{"formula": "amorphous Si3N4 with 4.3 NH2 and 4.3 NH per 100 Å² of surface", "case": "reaction [C7H5O2]* + MoCl5 → Cl* + [C7H5O2]MoCl4 at a full inhibitor layer of benzoic acid (bound by PhCOOH + NH2* → C7H5O2* + NH3; 4.3 per nm²), less one molecule per cell,, 1.16 nm² supercell, gas pressure 10 Pa", "xc": "transition-state theory on optB88-vdW//r2SCAN+rVV10", "remark": "not checked against measurements; its edge-sharing tetrahedra may be unusually reactive; one patch of a glass that a learned potential made; the slab has a lower form; with estimated vibrations", "log10 of the net rate per site in s⁻¹ at 250 °C, ignoring competing reactions": -15.0, "log10 of the net rate per site in s⁻¹ at 400 °C, ignoring competing reactions": -12.1, "log10 of the net rate per site in s⁻¹ at 550 °C, ignoring competing reactions": -10.2}
{"formula": "amorphous SiO2 surface bearing 4.1 OH groups per nm²", "case": "reaction C2H3O2* + H2O → AcOH + OH* at a full inhibitor layer of acetic acid (bound by AcOH + OH* → C2H3O2* + H2O; 3.4 per nm²), 1.45 nm² supercell, gas pressure 10 Pa", "xc": "transition-state theory on rev-vdW-DF2//r2SCAN+rVV10", "remark": "r2SCAN+rVV10 missed its lab check on layers' densities and losses; one patch of a glass that a learned potential made; the loss may only thin the layer; the saddle covers only part of the step; the slab has a lower form", "log10 of the net rate per site in s⁻¹ at 150 °C, ignoring competing reactions": 0.5, "log10 of the net rate per site in s⁻¹ at 250 °C, ignoring competing reactions": 0.4, "log10 of the net rate per site in s⁻¹ at 350 °C, ignoring competing reactions": 0.3, "log10 of the net rate per site in s⁻¹ at 450 °C, ignoring competing reactions": 0.3}